Simulation summary

[vdW-DF2] HNMe2-adsorbed clean Ru(0001) slab, 0.99 intact molecules per nm²: shortest adsorbate–surface N–Ru distance = 2.36 Å